DFT results

YAlSbAsO8 (I-4m2), on the lattice of YScSbAsO8 by PBEsol => softest optical mode frequency at q = 0 (negative if unstable) -220.8 1/cm, mean high-frequency relative permittivity 4.249, static refractive index n(0) averaged over directions 2.061, n$_e$ − n$_o$ 0.223
MgSc2SiO6 (R-3) by r2SCAN => softest optical mode frequency at q = 0 (negative if unstable) 215.5 1/cm, average κ$_L$ at 300 K 10.38 W m-1 K-1, lattice thermal conductivity perpendicular to the c axis at 300 K 10.98 W m-1 K-1, c-axis κ$_{lat}$ at 300 K 9.161 W m-1 K-1, average lattice thermal conductivity of the isotopically pure crystal at 300 K 10.41 W m-1 K-1
Ti2Ni (I4/mmm), -1.2% biaxial strain in the (001) plane by EAM (force field) => softest optical mode frequency at q = 0 (negative if unstable) 206.9 1/cm
orthorhombic Nb$_2$AlSiGe (Imm2) by PET-OMat-S (machine-learned potential) => softest optical mode frequency at q = 0 (negative if unstable) 71.65 1/cm
rhombohedral ZnSnSbBi (R3m) by LDA => softest optical mode frequency at q = 0 (negative if unstable) 30.45 1/cm
Sr2BeSb2 (Cmc21) by r2SCAN => softest optical mode frequency at q = 0 (negative if unstable) 50.81 1/cm
tetragonal MgHgS$_2$ (P$\bar{4}$m2) by PET-OMat-S (machine-learned potential) => softest optical mode frequency at q = 0 (negative if unstable) 54.36 1/cm
Ti2GaC (R3m) by PET-OMat-S (machine-learned potential) => softest optical mode frequency at q = 0 (negative if unstable) 103.2 1/cm